Computed values

## aqueous [CeF3(OH)(H2O)2]⁻ ion, roughly octahedral, doublet
B3LYP-D4/C-PCM with no outer waters results
d(O–H) of the most positively charged hydrogen: 0.969 Å
zero-point vibrational energy: 162.7 kJ/mol
CN(Ce): 6

## interstitially incorporated Co in amorphous SrTiO3, q = +1, ensemble mean over amorphous models, lowest-energy site in each
r2SCAN results
remark: this method missed its lab check; a learned potential made the glass
dNN of Co: 1.89 Å